DFT results

formula, system, theory, remark, C_Q(⁷¹Ga) [MHz]
amorphous InGaZnO4 (a-InGaZnO4), "Ga atom (bonded to 4 O at 1.82 to 1.88 Å) (the lower in coupling of 2 such), pristine, quenched model 1", LAK on r2SCAN geometries, such values missed their lab check; a learned potential made the glass, 10.0